compound, space group, method, result
TiIrPtGa, I-4m2, r2SCAN, per-atom electron population of the occupied Ti(3d) states 2.8; occupied Ti 3d band center relative to the Fermi level -3.08 eV; per-atom electron population of the occupied Ir(5d) states 8.0; occupied Ir 5d band center relative to the Fermi level -3.51 eV; per-atom electron population of the occupied Pt(5d) states 8.9; occupied Pt 5d band center relative to the Fermi level -4.58 eV
SrCaNi, P21/m, r2SCAN+rVV10, net magnetic moment μ 0.00 μ_B/atom
RbLaTiSe4, P21/m, r2SCAN+rVV10, shortest Ti–Se bond length 2.35 Å; shortest La–Se bond length 3.04 Å; shortest Rb–Se bond length 3.40 Å
C10H12N2O, P-1, r2SCAN+rVV10, m_h* (18° from a*) 5.9 m_0; m_h* (24° from b*) 16 m_0; hole effective mass m_h* at 16° from [001] 25 m_0